r2SCAN predicts that (B, Lu)-codoped w-AlN with B on 4.17% and Lu on 4.17% of cation sites (fully relaxed, one Al44B2Lu2N48 SQS, uniform switching through the layered hexagonal (P6_3/mmc) structure) (remark: the same calculation in r2SCAN+rVV10 missed its lab check; real films switch at far lower fields) has an intrinsic switching field from the maximum slope of the energy path, forward of 32.8 MV/cm and an intrinsic coercive field for backward switching, from the steepest slope of the energy path of 33.2 MV/cm.
PBEsol predicts that polar orthorhombic (Pca21) ZrO2 with uncompensated vacancies on 3.12% of the O sites ((111) film at -2% biaxial strain, Zr32O62 cell, uniform polarization reversal through the tetragonal structure) (remark: the same calculation in r2SCAN+rVV10 missed its lab check; real films switch at far lower fields) has an intrinsic switching field from the maximum slope of the energy path, forward of 9.0 MV/cm and an intrinsic coercive field for backward switching, from the steepest slope of the energy path of 10.6 MV/cm.
r2SCAN gives polar orthorhombic (Pca21) ZrO2 with Se on 1.56% of the anion sites (stress-free, Zr32O63Se cell, uniform polarization reversal with the polar and spacer layers swapping roles) (remark: the same calculation in r2SCAN+rVV10 missed its lab check; real films switch at far lower fields) an intrinsic switching field from the maximum slope of the energy path, forward of 9.1 MV/cm and an intrinsic coercive field for backward switching, from the steepest slope of the energy path of 6.3 MV/cm.
r2SCAN gives polar orthorhombic (Pca21) Hf0.5Zr0.5O2 with Sr on 3.12% of the cation sites and compensating vacancies on 1.56% of the O sites ((111) film, +2% biaxial strain, Zr16Hf15SrO63 SQS cell, homogeneous polarization switching via Pbcm with O crossing the cation planes) (remark: the same calculation in r2SCAN+rVV10 missed its lab check; real films switch at far lower fields) an intrinsic switching field from the maximum slope of the energy path, forward of 18.4 MV/cm and an intrinsic coercive field for backward switching, from the steepest slope of the energy path of 16.8 MV/cm.